Simulation summary

Crystal & Space group & Case & Theory & Density of states within about 0.4 eV of the Fermi level [states/eV per atom] & Spin polarisation near the Fermi level [%] & Net spin moment of the cell [μB] & Largest spin moment on one atom [μB] \\
\hline
Mn3CoSi4 & R3 & Zn substituting for Co, 1 in 4 & r2SCAN+rVV10 & 0.461 & -42.98 & 22 & 2.334 \\